| crystal | symmetry | system | functional | remark | surface energy [J/m2] |
|---|---|---|---|---|---|
| HfZrO4 | P-1 | (111) surface | r²SCAN | - | 1.21 |
| CuHg2AlS4 | I-4 | (001) surface | r²SCAN | may be polar | 0.48 |
| Ca(N3)2 (1 1 3) surface | Fddd | - | r²SCAN | - | 0.32 |
| Ti7Al6 | R-3m | (0001) surface | r²SCAN | - | 1.78 |
| Sc2NiAs | P21/m | (111) surface | r²SCAN+rVV10 | - | 1.36 |
| Ca2GaN (1 5 0) surface | Cmcm | - | r²SCAN | - | 0.63 |
| Y3Pd2Si3 (0 1 0) surface | Cmcm | - | r²SCAN | - | 1.13 |
| Li3Sc5Te8 (12-32) surface | R-3m | - | r²SCAN+rVV10 | - | 0.67 |
| MnFe8 (2 1 0) surface | I4/mmm | - | r²SCAN | - | 2.51 |
| Ag2ZrTeO6 (11-23) surface | R-3 | - | r²SCAN | - | 1.07 |
| La3ZrO (1 0 0) surface | Pm-3m | - | r²SCAN+rVV10 | - | 1.10 |
| Ta2Fe3Ga (11-22) surface | P6_3/mmc | - | r²SCAN | - | 2.63 |
| Lu3Al (11-21) surface | P6_3/mmc | - | r²SCAN | - | 1.31 |
| KSr8 (1 0 0) surface | I4/mmm | - | r²SCAN | - | 0.35 |
| ordered Mg0.25Cd0.5Zn0.25Te (1 0 3) surface | I-4 | - | r²SCAN | - | 0.44 |
| RbO3 (0 0 1) surface | P2_1/c | - | r²SCAN | may be polar | 0.09 |